First-principles data

optB88-vdW//rev-vdW-DF2 predicts that the elementary step CCO* + * → CO* + C* on Ir(100) (remark: the same calculation in rev-vdW-DF2 missed its lab check) has an activation barrier from the adsorbed reactant of 0.65 eV.
LAK on r2SCAN geometries predicts that an O atom (bonded to 3 In; 2.95 Å from the defect) at an O vacancy (charge +2; the missing O was bonded to 2 In and 1 Ga; nearest metals Ga at 2.1 Å, In at 2.3 Å, In at 2.4 Å, In at 3.4 Å and In at 3.6 Å) in amorphous In-Ga-O with In:Ga = 2:1 (remark: such values missed their lab check; a learned potential made the glass) has a quadrupole coupling C_Q of ¹⁷O of 5.56 MHz.
RPBE gives Ag$_{3}$Sn [Pmmn, orthorhombic] (D0a structure, axes b < c < a, in shear on (010) along [100], other stresses relaxed) a true shear stress (at 1.4% shear strain) of 0.35 GPa, a true shear stress (at 3.5% shear strain) of 0.87 GPa, a true shear stress (at 7% shear strain) of 1.56 GPa, a true shear stress (at 8.8% shear strain) of 1.79 GPa, a true shear stress (at 9.6% shear strain) of 1.88 GPa and a true shear stress (at 10.5% shear strain) of 1.91 GPa.
HSE06-D3(BJ)//r2SCAN+rVV10 predicts that the reaction SnCl2(g) → SnCl2* (addition to dangling bonds; the Sn atom bridges the two sites) at the two atoms of one dimer (bare Ge and bare Ge) on hydrogen-passivated (2×1) reconstruction of the germanium (001) surface, outside the reaction site (2.56 nm² cell) (remark: not checked against measurements; one of the step's bonds has already formed) has an adsorption energy before reaction (negative if bound) of -2.03 eV.
HSE06 (partly with r2SCAN force constants) + T-matrix and Boltzmann transport gives C at the N position in 2H-aluminum nitride (charge +5, C relaxed off the site, like an interstitial beside a vacancy, no free-carrier scattering, 1e20 defects/cm³) (remark: the same calculation in r2SCAN missed its lab check on dopants that give free carriers; the defect's scattering is probably a little low; the force constants are rough) a mean phonon-defect scattering rate from the force-constant change alone (2 THz) of 3.0 ns⁻¹, a mean phonon-defect scattering rate from the force-constant change alone (3 THz) of 18 ns⁻¹, a mean phonon-defect scattering rate from the force-constant change alone (4 THz) of 80 ns⁻¹, a mean phonon-defect scattering rate from the force-constant change alone (6 THz) of 420 ns⁻¹, a mean phonon-defect scattering rate from the force-constant change alone (8 THz) of 290 ns⁻¹ and a mean phonon-defect scattering rate from the force-constant change alone (12 THz) of 270 ns⁻¹.
HSE06+D3(BJ)//r2SCAN+rVV10 predicts that a cluster of 2 Mg atoms on a single layer of 1T-HfS$_{2}$ (unreacted with the surface) (remark: the same calculation in r2SCAN+rVV10 missed its lab check; the program warned about an electronic state) has an energy of the heaped or upright form less the flat-lying form of 0.33 eV.
LAK on r2SCAN geometries gives a Zn atom (bonded to 5 O at 1.97 to 2.22 Å) in amorphous Ga-Zn-O with Ga:Zn = 1:1 (defect-free, quenched sample 4) (remark: such values missed their lab check; a learned potential made the glass) a quadrupole coupling C_Q of ⁶⁷Zn of -14.3 MHz.
HSE06 gives N on O's site next to a vacancy of Ga in β-Ga2O3 [C2/m] (on the Ga site with 4 O neighbours at a mean 1.84 Å and the O site with 3 Ga neighbours at a mean 1.87 Å, net spin 1 μB at charge -1 and 0 μB at charge -2, in a metastable form at charge -2) (remark: one charge is never the lowest (negative U); such values missed their lab check) a relaxation energy (charge -1, from the geometry of charge -2) of 1.75 eV, a Huang Rhys factor (charge -1, from the geometry of charge -2) of 62, an effective phonon energy (charge -1, along the -1/-2 configuration coordinate) of 25 meV, a relaxation energy (charge -2, from the geometry of charge -1) of 1.59 eV, a Huang Rhys factor (charge -2, from the geometry of charge -1) of 48 and an effective phonon energy (charge -2, along the -1/-2 configuration coordinate) of 29 meV.
LAK on r2SCAN geometries predicts that an O atom (bonded to 1 In and 2 Ga at 1.81 to 2.12 Å) in amorphous In-Ga-Zn oxide (In:Ga:Zn = 1:4:1) (defect-free, quenched sample 8) (remark: such values missed their lab check; a learned potential made the glass) has a quadrupole coupling C_Q of ¹⁷O of 4.89 MHz.
HSE06 predicts that an interfacial O-vacancy–2H complex at the Al$_{2}$O$_{3}$/In$_{0.5}$Ga$_{0.5}$As(001) interface with As termination (1.0 Å into the amorphous Al2O3 from interface 1, the upper As-terminated (001) face of In0.5Ga0.5As against Al2O3) (remark: one site in one model; includes a wider rearrangement of the stack; not checked against measurements) has a binding energy (positive if bound) relative to 2 free H atoms (charge 0 before and after) of 4.39 eV, a binding energy (positive if bound) relative to 2 free H atoms (Fermi level at the VBM of In0.5Ga0.5As) of 4.39 eV, a binding energy (positive if bound) relative to 2 free H atoms (Fermi level at mid-gap of In0.5Ga0.5As) of 4.39 eV and a binding energy (positive if bound) relative to 2 free H atoms (Fermi level at the CBM of In0.5Ga0.5As) of 4.39 eV.
r2SCAN with HSE06 band edges predicts that Ag at the Mg position in MgZn$_{7}$Se$_{8}$ [F$\bar{4}$3m, cubic] (an ordered alloy, in the growth that favours it most, with chemical potentials relative to the elements of -0.18 eV for Ag and -2.9 eV for Mg) (remark: not checked against measurements) has a formation energy with Fermi level at valence band top (charge -1) of 1.61 eV and a formation energy with Fermi level in mid gap of 0.36 eV.
r2SCAN with HSE06 band edges gives Cd at the Si position in zinc-blende GeSi (remark: a charge may not be stable; unreliable, as a larger cell changes the relaxation energy greatly) a relaxation energy (hole capture at charge -2) of 0.13 eV and a mean phonon energy (hole capture at charge -2) of 34 meV.
r2SCAN on HSE06 geometries predicts that S at the O position next to N at the O position in B4 zinc(II) oxide (charge 0, spin 1/2, about Cs symmetry, nucleus: S with 4 Zn at 2.25 to 2.29 Å, part of the defect, 3.15 Å from the atom with the most spin) (remark: the isotropic part lacks core polarization) has an isotropic ³³S hyperfine coupling a of 22.4 MHz and an axial ³³S hyperfine coupling b (A∥ = a + 2b) of 12.4 MHz.
PBE0-D3(BJ)/SMD//B3LYP-D4 gives the aqueous reaction B(NH2)2(NHB(NH2)2) + H3PO4 → B(NH2)3 + P(O)(OH)2(OB(NH2)2) (undissociated molecules at 1 mol/L in pure water, no explicit solvent) (remark: checked against only a few measurements) a Gibbs energy of reaction at 25 °C of -49.5 kJ/mol.
PBE0-D3(BJ)//ωB97X-D3(BJ) gives the gas-phase insertion pathway from SiH$_{2}$I$_{2}$ + GeH$_{2}$ to GeH$_{3}$SiHI$_{2}$ (remark: the same calculation in ωB97M-V missed its lab check on activation energies; part of the path wasn't followed, so the barrier may be higher) a transition-state enthalpy at 298 K (relative to the separated reactants, singlet path) of -39.6 kJ/mol.
PBEsol ΔSCF on r2SCAN+rVV10 geometries gives a C atom (in C12H30HfN3; bonded to 2 H, N and C; one of 6 alike) of reacted Hf(NEt2)4 (split into C12H30HfN3 (on O) and C4H10N (on Mo)) on O(2×1)/Mo(110) with threefold-hollow adsorption at θ_O = 0.5 (coverage 0.55 per nm²) (remark: not checked against measurements; other products may be lower) a core-level C 1s binding-energy shift (relative to C bonded to 2 H, N and C in gaseous Hf(NEt2)4, a mean over 8 such atoms, after adding the adsorbate-free surface's work function) of -0.04 eV.
DD-RSH-CAM gives F at the Ge position in GeSi$_{3}$ [P$\bar{4}$m2, tetragonal] (an ordered alloy) (remark: a charge may not be stable; this method missed its lab check) a lowest stable charge of -1 e.
r²SCAN predicts that vacancy-mediated Na diffusion in tungsten semicarbide [P$\bar{3}$1m, trigonal] (on W's site, paired with a vacancy of W) (remark: this method missed its lab check) has an activation energy of diffusion at a fixed vacancy concentration of 3.16 eV.
PBE0-D3(BJ) on r2SCAN+rVV10 geometries predicts that one Ar atom in amorphous GeSe (at one cell's lowest site, centred 2.74 Å from the nearest atom of the undisturbed glass, closest contact Ar to Se 3.34 Å) (remark: not checked against measurements; a learned potential made the glass) has a solution energy (from the free gas, negative if bound) of 0.19 eV.
r2SCAN on HSE06 geometries predicts that a vacant O site next to La at the Zr position in monoclinic zirconium oxide (charge -2, spin 1/2, on the O site with 3 Zr at a mean 2.09 Å, about C1 symmetry, nucleus: O with 4 Zr at 2.11 to 2.46 Å, 2.46 Å from the atom with the most spin) (remark: in a test radical the isotropic part was over 25% off the all-electron value) has an isotropic ¹⁷O hyperfine coupling a of -7.16 MHz and an axial ¹⁷O hyperfine coupling b (A∥ = a + 2b) of -1.08 MHz.
HSE06-D3(BJ) on r2SCAN+rVV10 geometries predicts that a single C atom on free-standing monolayer 1H-MoS$_{2}$ with two S vacancies, one per face, as close together as possible (at the transition state for passing through) has a calculated gap between the filled and empty levels at Γ (in a periodic sheet of 79 atoms) of 1.53 eV.
transition-state theory on r2SCAN+rVV10 gives the reaction Si-CH3 + H2S → Si-SH + CH4 of one molecule with one Si-CH3 bond in Si$_{22}$C$_{22}$O$_{33}$H$_{66}$ supercell representing low-k OSG (SiCOH) with one terminal methyl per Si (at one 1.85 Å bond picked for a low transition state, with the attacked Si bonded to 2 O and 2 C, and the leaving C to 3 H and 1 Si at angles of 111°, 111° and 113° to the bond) (remark: not checked against measurements; the glass is a bond-switching model; may be several orders of magnitude too high; no tunnelling or back reaction) a log10 of the rate constant in s⁻¹ (once the molecule is beside the bond, 25 °C) of -24.2 and a log10 of the rate per bond in s⁻¹ (in equilibrium with the gas at 1 bar, 25 °C) of -26.3.
rev-vdW-DF2 gives an ordered monolayer of the thiol C18H38S (R-SH → RS* + ½ H2, R = octadecyl) on unmodified ZrN (100) surface (remark: not checked against measurements; a small difference, which magnifies errors) a reaction energy per added molecule (on going from 3.18 to 3.82 per nm², negative if favourable) of -3.8 eV and a reaction energy per added molecule (on going from 3.82 to 4.77 per nm², negative if favourable) of -2.8 eV.
harmonic transition-state theory on RPBE//rev-vdW-DF2 predicts that the reaction Ru(acac)2(CO)$_{2}$* → Ru(acac)(CO)$_{2}$* + acac* on Ru(10$\bar{1}$5) precovered with 8.9 H per nm² (1.69 nm² cell, acac: acetylacetonate) (remark: the barrier may be too high, as the path starts above the reactants' lowest state; DFT didn't follow the whole path; may be too fast, as any rise to the separated fragments isn't counted; the reactant is unbound in this method, so this means little) has a log10 of the forward rate constant in s⁻¹ (200 °C) of 0.8, a log10 of the forward rate constant in s⁻¹ (300 °C) of 2.9 and a log10 of the forward rate constant in s⁻¹ (400 °C) of 4.3.
TASK on r2SCAN+rVV10 geometries gives a short-circuited Pt(111)/Hf$_{0.5}$Zr$_{0.5}$O$_{2}$(111)/Pt(111) capacitor with the film in the ferroelectric Pca2_1 phase (6 cation planes thick, ordered alloy, fcc Pt strained to fit the film, abrupt single-domain model, polarization counted from cubic fluorite, with Al in place of all the outermost cations and 1/2 O removed for each outermost cation at its top interface, polarized toward the top interface) (remark: the same calculation in HSE06 missed its lab check; an electrode reconstructed) an electron barrier (interface that the polarization points away from) of 2.91 eV, an electron barrier (interface that the polarization points toward) of 3.43 eV, a hole barrier (interface that the polarization points away from) of 2.42 eV and a hole barrier (interface that the polarization points toward) of 1.91 eV.
transition-state theory with Eckart tunneling on ωB97M-V//ωB97X-D3(BJ) predicts that the gas-phase reaction Nb(CH$_{3}$)$_{3}$Cl$_{2}$ + N$_{2}$H$_{4}$ → Nb(NH$_{2}$NH)(CH$_{3}$)$_{3}$Cl + HCl (remark: this method missed its lab check on rates; a lower saddle may exist; a far lower saddle may exist; another path may be far faster) has a log10 of the reaction probability per collision (100 °C, high-pressure limit) of -10.1, a log10 of the reaction probability per collision (200 °C, high-pressure limit) of -9.2, a log10 of the reaction probability per collision (300 °C, high-pressure limit) of -8.5 and a log10 of the reaction probability per collision (400 °C, high-pressure limit) of -7.9.
HSE06 on r2SCAN geometries predicts that an O atom (bonded to 2 Ga and 1 Zn; 2.86 Å from the defect) at an O vacancy holding one H (charge +1; as H on metal; the missing O was bonded to 3 Ga; nearest metals Ga at 1.9 Å, Ga at 2.0 Å, Ga at 2.1 Å, Ga at 3.0 Å and Ga at 3.5 Å) in amorphous Ga-Zn oxide (Ga:Zn = 5:1) (remark: such values missed their lab check; a learned potential made the glass) has a quadrupole coupling C_Q of ¹⁷O of 6.04 MHz.
r²SCAN gives Si3Ge (P-4m2) with Bi on 3.12% of the Ge sites (3.8×10²⁰ cm⁻³) (ordered alloy, periodic array of neutral dopants, at the undoped r2SCAN lattice, no spin-orbit coupling) (remark: not checked against measurements) a Fermi level above the conduction band edge (undoped host with as many electrons in rigid bands) of 0.299 eV and a density of states at the Fermi level (undoped host with as many electrons in rigid bands) of 3.1e+21 per eV per cm³.
r2SCAN+rVV10 on r2SCAN geometries predicts that one impact of a neutral 25 eV Kr atom on bare W(110) surface (incident along the normal, aimed at a point 0.1 Å from the highest W atom, on a line that passes 0.10 Å from W at the top and 1.48 Å from W 2.1 Å below the top, slab at 0 K, at the moment of the greatest force on the projectile) (remark: not checked against measurements; one trajectory, not a mean) has a potential energy (relative to the slab at rest and the projectile far away) of 18.36 eV.
LAK on r2SCAN geometries gives an O atom (bonded to 3 Ga; 2.28 Å from the defect) at an O vacancy holding two H (charge 0; as two H on metals; the missing O was bonded to 3 Ga; nearest metals Ga at 1.9 Å, Ga at 2.3 Å, Ga at 2.7 Å, Ga at 3.0 Å and Ga at 3.3 Å) in amorphous In-Ga-O with In:Ga = 1:2 (remark: such values missed their lab check; a learned potential made the glass; includes a lasting rearrangement of the glass) a quadrupole coupling C_Q of ¹⁷O of 5.33 MHz.
transition-state theory on r2SCAN+rVV10 predicts that the reaction CH3* + H* → CH4(g) (recombinative desorption) at two bonded surface atoms (Ga-CH3 and P-H) on otherwise clean GaP(110) surface (1.25 nm² cell) (remark: this method missed its lab check on barriers; a higher saddle may lie on the way) has a log10 of the rate constant of crossing the barrier in s⁻¹ (400 °C) of -0.3, a log10 of the rate constant of crossing the barrier in s⁻¹ (550 °C) of 2.1 and a log10 of the rate constant of crossing the barrier in s⁻¹ (700 °C) of 3.7.
r2SCAN on HSE06 geometries predicts that Ga at the In position next to Al at the In position in bixbyite indium sesquioxide (charge +1, spin 1/2, on the In site with 6 O at a mean 2.18 Å and the In site with 6 O at a mean 2.19 Å, about C1 symmetry, nucleus: Ga with 5 O at 1.91 to 2.06 Å, part of the defect, 2.71 Å from the atom with the most spin) has a net spin on the atom (in its Voronoi cell) of -0.007 electrons.